monoclinic Zr3TaO3NS4 [#4]; MPB, on r²SCAN with the gap of HSE06; smallest centre-to-centre separation of a waveguide pair at λ = 532 nm 483 nm
monoclinic GeTa2O6 [#15]; MPB, on r²SCAN with the gap of HSE06; smallest centre-to-centre separation of a waveguide pair at λ = 532 nm 662 nm
trigonal LiCaMgAsTe [#156]; MPB, on r²SCAN with the gap of HSE06; smallest centre-to-centre separation of a waveguide pair at λ = 532 nm 481 nm
monoclinic ordered PbHf0.75Ti0.25O3 [#6]; MPB, on r²SCAN with the gap of HSE06; smallest centre-to-centre separation of a waveguide pair at λ = 532 nm 657 nm